Compound	Space group	Case	Method	Surface energy [J/m²]
UVC2	#62	(112) surface plane	DFT (r2SCAN)	2.39
Zr4PtGa	P4/mcc	(112) surface	DFT (r2SCAN)	1.85